First-principles data

At the HSEsol level, orthorhombic Hf2ZrTiO8 (space group #35) (+2.4% biaxial (001) strain at constant perpendicular cell length) shows a computed band gap Eg of 4.2 eV.

At the r²SCAN level, tetragonal Co5Al4Ge (space group #123) shows an atomic volume of 11 Å^3/atom.

According to r²SCAN, V9Ti2Re (space group Cmmm) (+2% biaxial strain in the (010) plane) has a N(E) within ~0.4 eV of EF of 1.447 states/eV per atom, an E_strain of 6.699 meV atom⁻¹ and a mean in-plane stress (negative in compression) of 3.360 GPa.

According to r²SCAN, tetragonal BaPb3O4 (space group #107) (ε_[100] = +1.5%, uniaxial) has a ρ of 8.031 g/cm³, an average nearest-neighbor distance of 2.347 Å, a distance from barium to the closest atom in its first coordination shell of 2.561 Å, a longest Ba–neighbour distance in the first coordination sphere of 2.561 Å and a strain averaged over the two transverse directions of -0.996 %.